Simulation summary

Tl₂MoI₂Cl₄ (space group No. 12) by r2SCAN+U+rVV10 => electron effective mass m_e* along the b direction 1.4 m_0, electron effective mass m_e* along the c direction 2.0 m_0
C₁₅H₁₁AsOS₂ (space group No. 9) by r2SCAN+rVV10 => EFG V_zz (As) -25.5 ×10²¹ V/m², η of the EFG at As 0.24, modulus of the arsenic nuclear quadrupole coupling e²Qq/h 191 MHz, highest NQR transition frequency for As 96.6 MHz, EFG V_zz (O) 17.2 ×10²¹ V/m², η of the EFG at O 0.70
InSn3 (space group I4/mmm) by r²SCAN => free-carrier plasma frequency 9.86 eV, rms electron group velocity at E_F 14.5 ×10⁵ m/s, ρ_0 × λ 7.58 ×10⁻¹⁶ Ω m², minimum plasma energy ħω_p 9.85 eV, largest principal value of ω_p 9.87 eV, product of resistivity and electron mean free path along the most favourable axis 7.55 ×10⁻¹⁶ Ω m²
calcium copper zinc phosphide Ca₃Cu₂Zn₂P₄ (space group No. 164) by r2SCAN shifted to the HSE06 gap => n_o(589 nm) 3.80, n_c(589 nm) 3.50
BaNi(PO₄)₂ (space group No. 147) by r2SCAN+U => effective mass of holes in the a–b plane 4.1 m_0, c-axis hole mass m_h,c 5.9 m_0
barium rhodium hydride Ba₂RhH₅ (space group No. 107) by r2SCAN shifted to the HSE06 gap => RI (long-wavelength limit) 2.79, electronic contribution to the dielectric constant 7.78, refractive index at a wavelength of 589 nm 1.97, long-wavelength refractive-index anisotropy 0.346, optical anisotropy Δn (589 nm) 0.412, direct absorption onset at α = 1 μm⁻¹ 0.93 eV
lithium neptunium nitride Li₅NpN₄ (space group No. 71) by r²SCAN => formation energy -0.83 eV/atom
C₁₉H₁₄N₂O₃ (space group No. 2) by r2SCAN+rVV10 shifted to the HSE06 gap => 589 nm refractive index along an indicatrix axis inclined at 30° to b 1.64, RI at 589 nm (vibration direction 36° from a) 2.02, principal refractive index at 589 nm (axis inclined 23° to c) 2.07
Sr₂BN₂I (space group No. 11) by r²SCAN => Bader partial charge averaged over Sr sites 1.56 e, Bader partial charge averaged over B sites 2.11 e, Bader partial charge averaged over N sites -2.20 e, Bader partial charge averaged over I sites -0.82 e
Zr6MnSe2 (space group P-62m) by r²SCAN => absorptive part of the interband relative permittivity at 3 eV 14, absorptive part of the interband relative permittivity at 5 eV 8.5
manganese iron telluride MnFe₃Te₄ (space group No. 8) by r²SCAN => mean atomic volume 27.1 Å^3/atom
Ba4MgSb3O12 (space group Im-3m) by r²SCAN => elastic stiffness C11 240 GPa, elastic stiffness C12 83.5 GPa, elastic stiffness C44 95.4 GPa
La2ZrPt3Ge4 (space group P-4m2) by r²SCAN => real part of the dielectric function at 633 nm 0.92, Im(ε) at 633 nm 20
KNaGe₂Br₆ (space group No. 15) by r2SCAN+rVV10 => K 3p electron count per atom (filled states) 6.0, band center ε_3p − E_VBM of occupied K states -13.16 eV, Ge 4s electron count per atom (filled states) 1.9, band center ε_4s − E_VBM of occupied Ge states -6.17 eV, Ge 4p electron count per atom (filled states) 1.8, Br 4p electron count per atom (filled states) 5.4
intermetallic Ca₄Ag₂Zn (space group No. 166) by r²SCAN => free-carrier plasma frequency 3.48 eV, rms electron group velocity at E_F 3.68 ×10⁵ m/s, ρ_0 × λ 17.6 ×10⁻¹⁶ Ω m², minimum plasma energy ħω_p 3.44 eV, largest principal value of ω_p 3.56 eV, product of resistivity and electron mean free path along the most favourable axis 17.4 ×10⁻¹⁶ Ω m²
intermetallic Mg₃Cu₄Al₂ (space group No. 12) by r²SCAN => real part of the dielectric function at 633 nm -17, Im(ε) at 633 nm 11
Ba₂La₂CoW₂O₁₂ (space group No. 166) by r2SCAN+U shifted to the HSE06 gap => n_o(589 nm) 2.30, n_c(589 nm) 2.21
calcium gallium phosphide Ca₃GaP (space group No. 62) by r2SCAN+rVV10 => Ca 3d contribution to N(E_F) in states per eV per Ca atom 0.17, Ga 4s contribution to N(E_F) in states per eV per Ga atom 0.025, Ga 4p contribution to N(E_F) in states per eV per Ga atom 0.83, P 3p contribution to N(E_F) in states per eV per P atom 0.073
cesium niobium fluoride Cs₂NbF₇ (space group No. 15) by r²SCAN => energy offset between the first and second valence bands 0.00 eV
Ta2NiPd6 (space group P42/mnm) by r²SCAN => mean atomic volume 14.8 Å^3/atom
intermetallic Sr₂MgZn₅ (space group No. 63) by r²SCAN => free-carrier plasma frequency 3.78 eV, rms electron group velocity at E_F 4.70 ×10⁵ m/s, ρ_0 × λ 17.4 ×10⁻¹⁶ Ω m², minimum plasma energy ħω_p 2.94 eV, largest principal value of ω_p 4.34 eV, product of resistivity and electron mean free path along the most favourable axis 13.5 ×10⁻¹⁶ Ω m²
intermetallic La₃Au₂Zn (space group No. 123) by r²SCAN => mean atomic volume 26.7 Å^3/atom
Ir2GeSi (space group P21/c), 193Ir Mössbauer spectrum by r²SCAN => mean IS (vs. metallic Ir) -0.57 mm/s
Ag6PdF8 (space group P-31m) by r²SCAN => Pugh's ratio B/G 4.53, P-wave velocity V_P 3.35 km s⁻¹, sound velocity v_T (shear mode) 1.38 km s⁻¹, mean acoustic wave velocity 1.56 km s⁻¹, Debye characteristic temperature 191 K, minimum lattice contribution to the thermal conductivity 0.57 W/(m K)